DFT results

Formula  Symmetry  Case  Functional  Density of states within about 0.2 eV of the Fermi level [states/eV per atom]
hexagonal Zr6GeSb2  P-62m  -  HSE06  0.270
tetragonal VTiGe(101) surface  P4/nmm  film 9.5 angstroms in thickness  PBEsol  0.951